DFT results

Compound & Symmetry & Case & Theory & Remark & Result \\
\hline
(101) surface of α-cristobalite SiO$_2$ with a single-silanol density of 4.9 nm⁻² & - & C atom (in C6H19HfInN3O2; bonded to 3 H and N; 1.3 Å above the adsorbate-free surface's top heavy atom) of the adsorbed product of the step In-O-H* + Hf(NMe2)4 → In-O-Hf(NMe2)3* + HNMe2 (earlier: InMe3 binds at O-H and loses Me as CH4, then H2O replaces the grafted group's Me with OH, releasing CH4 (twice)), θ = 0.61 nm⁻² & r2SCAN ΔSCF on r2SCAN+rVV10 geometries & its lab check passed, but had no case like this; the product may have lower forms & core-level C 1s binding energy (from the vacuum level of the adsorbate-free surface, calibrated to one measured line) 290.89 eV \\
gaseous ScCl3(CO)⁻ & - & doublet, anion of: carbonyltrichloroscandium & ωB97X-D3(BJ) & - & zero-point energy 0.271 eV; lowest harmonic wavenumber 35 cm-1; highest harmonic wavenumber 1967 cm-1 \\
the reaction AlH(acac)* → Al(acac)* + H* on Al/Ni-terminated NiAl(110) & - & acac: acetylacetonate & r2SCAN+rVV10//rev-vdW-DF2 & this method puts whole depositions too far uphill & reaction energy (each species adsorbed separately) -0.10 eV \\
clean (11$\bar{2}$0) surface of GaN & - & reaction Mg (adatom) + Ga (top layer) → Mg (top layer) + Ga (adatom) (an adatom's exchange into the top layer), A = 1.14 nm² per surface cell & r2SCAN+rVV10 & - & zero-point correction to the activation barrier -0.02 eV; zero-point correction to the reaction energy 0.01 eV \\
InGaZnO4 & P2/m & vacancy of In, Ga and Zn ordered in rows, charge -1, spin 1, on the In site with 6 O at a mean 2.19 Å, about C2h symmetry, nucleus: O with 1 Zn at 2.02 Å and 2 In at 2.23 Å, with the most spin, mean of 2 alike & HSE06 hybrid DFT & this charge is never the stable one & principal ¹⁷O hyperfine value (smallest in size) 41.0 MHz; principal ¹⁷O hyperfine value (middle in size) 41.5 MHz; principal ¹⁷O hyperfine value (largest in size) -158 MHz; core-polarization part of the isotropic ¹⁷O hyperfine coupling 57.2 MHz \\
bare (111) face of copper & - & reaction [C2H3O2]* + Hf(NEtMe)4 → NEtMe* + [C2H3O2]Hf(NEtMe)3* (Hf(NEtMe)4 = tetrakis(ethylmethylamido)hafnium) at a full inhibitor layer of acetic acid (bound by AcOH → C2H3O2* + ½ H2; 6.7 per nm²), less one molecule per cell,, A = 1.48 nm² per cell & optB88-vdW//r2SCAN+rVV10 & not checked against measurements; an unconfirmed saddle & transition-state energy (relative to the separated reactants) 0.68 eV; activation barrier (from the adsorbed state) 1.66 eV \\
gas-phase dissociation CH3CHFCH3 → iPr + F & - & parent molecule: 2-fluoropropane & PBE0-D3(BJ)//ωB97X-D3(BJ) & not checked against measurements & bond dissociation energy at 0 K 4.73 eV \\
Cu$_2$O(100) at a bridging OH coverage of 5.6 nm⁻² (a proxy for the native oxide on Cu) versus amorphous SiO$_2$ at a surface OH coverage of 4.1 nm⁻² & - & initial uptake of tricarbonyl(trimethylenemethane)ruthenium after the inhibitor butanethiol (100 Pa; a layer with a one-molecule gap in each cell wherever it stays), p$_{precursor}$ = 10 Pa & transition-state theory on r2SCAN+rVV10 (no better than guessing on published processes) & this method missed its lab check on sticking probabilities; first steps on ideal surfaces, not a film's selectivity; one patch of a glass that a learned potential made; the limits are for a further step that takes 1 s or no time; the reference surface relaxed to a lower form; the slab has a lower form; this approach missed its lab check on selectivity; uptake on oxidised Cu may be too low & lower limit of log10 of the uptake rate on oxidised Cu over that on SiO2 (250 °C) -29.9; lower limit of log10 of the uptake rate on oxidised Cu over that on SiO2 (350 °C) -25.1; upper limit of log10 of the uptake rate on oxidised Cu over that on SiO2 (250 °C) -28.4; upper limit of log10 of the uptake rate on oxidised Cu over that on SiO2 (350 °C) -21.8 \\
gas-phase dissociative electron attachment e⁻ + SeMeCl → SeCl⁻ + CH3 & - & - & PBE0-D3(BJ)//ωB97X-D3(BJ) & not checked against measurements & thermochemical threshold energy at 0 K 0.24 eV \\
gas-phase reaction WH2Cp2 → WH2Cp + Cp & - & - & r2SCAN+rVV10//PBE0-D3(BJ) & not checked against measurements; a ground state's spin is unsure & reaction enthalpy at 298 K 517.5 kJ/mol \\
chd adsorbed on Si-terminated TiSi(210) (axes b < c < a) & - & chd: 1,3-cyclohexadiene & rev-vdW-DF2 & this method missed its lab check on binding energies & harmonic free energy of adsorption at 10 Pa (200 °C) 0.14 eV; harmonic free energy of adsorption at 10 Pa (300 °C) 0.42 eV; harmonic free energy of adsorption at 10 Pa (400 °C) 0.70 eV \\
interstitial B at the Σ3 (112)[1-10] symmetric tilt grain boundary in CsCl-type RuAl & - & 2.29 solute atoms per nm² & r2SCAN meta-GGA & - & shortest B-Ru distance 1.97 Å; shortest B-Al distance 2.08 Å; Bader charge of the B solute -0.86 e; expansion normal to the boundary, relative to the clean one 0.16 Å \\
bare (0001) face of cobalt & - & reaction [C5H7O2]* + Hf(NMe2)4 → NMe2* + [C5H7O2]Hf(NMe2)3* (Hf(NMe2)4 = tetrakis(dimethylamido)hafnium) at a full inhibitor layer of acetylacetone (enol) (bound by Hacac → C5H7O2* + ½ H2; 2.7 per nm²), A = 1.47 nm² per cell & r2SCAN+rVV10 & an unconfirmed saddle & reacting Hf-O distance at the transition state 2.15 Å; reacting Hf-N distance at the transition state 3.27 Å; reacting N-Co distance at the transition state 1.96 Å \\
In$_2$O$_3$:Ti (Ia-3, 6.25% of In sites, [Ti] = 1.9×10²¹ cm⁻³) & - & r2SCAN cell dimensions of the dopant-free crystal, periodic neutral dopants on 6-coordinate sites with O ligands, local point group 2, spin-orbit effects excluded & r2SCAN meta-GGA & the same calculation in HSE06 missed its lab check; another form is close in energy, and other methods may prefer it & computed change in the band gap on doping (between the host-like band edges) 0.166 eV \\
gas-phase reaction Ti(NEtMe)4 + H2O → Ti(NEtMe)3(OH) + HNEtMe & - & - & ωB97M-V//PBE0-D3(BJ) & not checked against measurements; the barrier from the reactants' complex may be much higher & activation enthalpy at 298 K (one step, from separated reactants) 2.2 kJ/mol; Gibbs energy of activation at 298 K and 1 bar (one step, from separated reactants) 58 kJ/mol; Gibbs energy of activation at 500 K and 1 bar (one step, from separated reactants) 94 kJ/mol; Gibbs energy of activation at 700 K and 1 bar (one step, from separated reactants) 128 kJ/mol \\
a single Ru adatom on Ir(110) & - & - & DFT (PBEsol) & functionals disagree on its spin & energy change on exchange with a surface atom -0.024 eV \\